Calculated properties

r²SCAN+rVV10 gives Si substituting for Hf at the 180° domain wall on (010) in ferroelectric orthorhombic (Pca2_1) HfO2 (tetragonal pattern kept, polar layers in register, -2% biaxial strain across the polar axis, charge 0, defect at (0, 0, 0) of the non-polar parent cell, one defect per 52 Å² of wall) a shortest bond of Si (at its best place at the wall) of 1.67 Å, a Bader charge of Si (at its best place at the wall) of 3.30 e, a shortest bond of Si (in its preferred domain) of 1.69 Å and a Bader charge of Si (in its preferred domain) of 3.29 e.